Compound; Case; Theory; Remark; Result
a-HfO2 (6.7 OH/nm²); Si atom (bonded to 3 Cl and Si, and to 2 O of the surface) of intact adsorbed Si2Cl6, areal coverage of 0.84 per square nanometer; PBEsol ΔSCF on r²SCAN+rVV10 geometries; "not checked against measurements; one small patch, and a learned potential made the glass; at best metastable, as a reacted form is lower"; ΔE_B(Si 2p3/2) relative to Si coordinated by 3 Cl and one Si in Si2Cl6 gas -2.30 eV
gallium zinc oxide (amorphous, 1 Ga per 2 Zn); "O atom (bonded to 4 Zn; 3.17 Å from the defect) at an O vacancy holding two H (charge 0; as two H on metals; the missing O was bonded to 1 Ga and 3 Zn; nearest metals Ga at 1.7 Å, Zn at 2.2 Å, Zn at 2.4 Å, Zn at 2.5 Å and Zn at 3.3 Å)"; LAK on r²SCAN geometries; "such values missed their lab check; a learned potential made the glass; includes a lasting rearrangement of the glass"; oxygen-17 quadrupolar coupling C_Q -1.91 MHz